tetragonal SnSi3 (P-4m2, No. 115), strained +3.6% in shear between [100] and [001] | optB88-vdW | computed minimum direct energy gap: 0.682 eV
Cr3Si-type Nb3Sb, (001) biaxial strain, ε = +0.8% | SevenNet-l3i5 (machine-learned potential) | strain energy per atom: 2.131 meV atom⁻¹ | direction-averaged in-plane stress σip (positive for tension): 2.253 GPa
monoclinic Mg10AlBi (C2, No. 5) | SCAN | computed E_gap: 0.00 eV
FeSn2 (I4/mcm), spins alternating (001) planes | PBEsol | net magnetic moment μ: 0.00 μB per atom
cubic WMoO6 (Fm-3m, No. 225), +0.5% uniaxial strain parallel to [111] | PET-OMat-S (machine-learned potential) | strain energy per atom: 0.214 meV atom⁻¹ | uniaxial stress (+ tensile, − compressive): 0.942 GPa
matlockite-type SrFBr (P4/nmm) | PBEsol | effective mass of electrons: 0.32 m_0
InAlP2 (Pmn21) | PBEsol (remark: doubtful) | effective mass of electrons: 0.21 m_0
PdO2 (I41/amd), -0.5% uniaxial strain along [001] | PBE | mean transverse strain ε_trans: 0.078 %
cubic AlB3As4 (P-43m, No. 215) | RPBE+D3 | effective mass of electrons: 0.22 m_0
tetragonal LuMn4Al8 (I4/mmm, No. 139), strained +1.2% in shear between [110] and [001] | PET-MAD-S 1.6 (machine-learned potential) | strain energy per atom: 0.360 meV atom⁻¹ | shear stress: 0.696 GPa
trigonal Sn4C3Ge (P3m1, No. 156), (11-20) biaxial strain, ε = +1.5% | LDA | density of states within about 0.2 eV of the Fermi energy: 0.275 states/eV per atom | strain energy per atom: 5.333 meV atom⁻¹ | direction-averaged in-plane stress σip (positive for tension): 3.041 GPa
trigonal PbCdSe2 (P3m1, No. 156) | PBE | ΔHf: -0.49 eV per atom